Computed values

the reaction Hdmap* → dmap* + H* on Ni/Si-terminated NiSi(010) (axes b < a < c), Hdmap: 1-dimethylamino-2-propanol, dmap: 1-dimethylamino-2-propoxide by rev-vdW-DF2 (remark: not checked against measurements) -> reaction energy (each species adsorbed separately) -1.28 eV
low-cristobalite SiO<sub>2</sub>(101) with 4.9 single silanol groups per square nanometre, reaction O-Hf(NEt2)3* + H → O-Hf(NEt2)2(NEtCHMe)* + H2 (hydrogen abstraction by a radical; following O-H* + Hf(NEt2)4 → O-Hf(NEt2)3* + HNEt2; the grafted Hf is bonded to one O and one OH of the surface), A = 1.63 nm² per surface cell by rev-vdW-DF2//r²SCAN+rVV10 (remark: not checked against measurements) -> reaction energy (from the separated reactants to the separated products) -0.89 eV, reaction energy (from the separated reactants to the adsorbed products, before desorption) -0.94 eV, desorption energy of the gaseous product 0.04 eV
amorphous Al<sub>2</sub>O<sub>3</sub> with 7.2 OH/nm², reaction [C5H9O2]* + MoCl5 → Cl* + [C5H9O2]MoCl4 at a full inhibitor layer of pivalic acid (bound by tBuCOOH + OH* → C5H9O2* + H2O; 3.6 per nm²), less one molecule per cell,, A = 1.11 nm² per cell by HSE06-D3(BJ)//r²SCAN+rVV10 (remark: not checked against measurements; one patch of a glass that a learned potential made; the slab has a lower form) -> reaction energy (from the separated reactants to the separated products) 0.14 eV
the reaction Ti(N(CH3)2)* + H* → Ti* + HN(CH3)2* on Al-terminated Al3Ti(110) by r²SCAN+rVV10//rev-vdW-DF2 (remark: this method puts whole depositions too far uphill; the program warned about an electronic state) -> reaction energy (each species adsorbed separately) 0.58 eV
iodine transfer from adsorbed SiHI to the Si-terminated (10-11) surface of hexagonal MoSi<sub>2</sub> to form adsorbed SiH by optB88-vdW//rev-vdW-DF2 (remark: not checked against measurements; the surface itself rearranges) -> reaction energy (each species adsorbed separately) -0.50 eV
reaction Ir(acac)3* + O* → Ir(acac)2* + CH3C(O)2CHC(CH3)O* on Ir(111), acac: acetylacetonate by r²SCAN+rVV10//rev-vdW-DF2 (remark: this method puts whole depositions too far uphill) -> reaction energy (each species adsorbed separately) -0.99 eV
SiHF* → SiH* + F* on Mo(111) by RPBE//rev-vdW-DF2 (remark: not checked against measurements) -> reaction energy (each species adsorbed separately) -0.48 eV
the reaction CH3NC(CH3)NCHO* → CH3NC(CH3)NCO* + H* on Cu(111) by rev-vdW-DF2 (remark: not checked against measurements) -> reaction energy (each species adsorbed separately) 0.73 eV
bare tungsten(110), reaction Hf(NMe2)4 → Hf(NMe2)3* + NMe2* (Hf(NMe2)4 = tetrakis(dimethylamido)hafnium) at a full inhibitor layer of p-toluidine (bound by toluidine → C7H8N* + ½ H2; 2.0 per nm²), A = 1.48 nm² per cell by r²SCAN+rVV10 (remark: not checked against measurements; other bonds change too; the inhibitors move aside, over an unknown barrier) -> reaction energy (from the separated reactants to the adsorbed products) -0.41 eV
the reaction Rh(CH3CH(CH2)CH3)* → Rh* + CH3CH(CH2)CH3* on Al/Rh-terminated RhAl(110) by r²SCAN+rVV10//rev-vdW-DF2 (remark: this method puts whole depositions too far uphill) -> reaction energy (each species adsorbed separately) 0.51 eV
the reaction CH3C(C)CHC(C)CH3* → CH3C(C)CH* + CH3CC* on Ru(0001) by r²SCAN+rVV10//rev-vdW-DF2 (remark: not checked against measurements) -> reaction energy (each species adsorbed separately) 0.43 eV
the reaction Al(CH3)Cl2* → Al(CH3)Cl* + Cl* on Al/Co-terminated CoAl(110) by RPBE//rev-vdW-DF2 (remark: this method puts whole depositions too far uphill) -> reaction energy (each species adsorbed separately) -0.30 eV